Computed values

Formula  Space group  System  Functional  Remark  Result
FeCuBaYO₅  P4mm, #99  +1% [001] uniaxial strain  HSE  not the ground state; doubtful: the run may have ended in a false, metastable or unconverged electronic or spin state  largest spin moment on one atom 4.140 μB
Ca₂YSbO₆  R3, #146  -  r²SCAN  -  static dielectric constant 13.7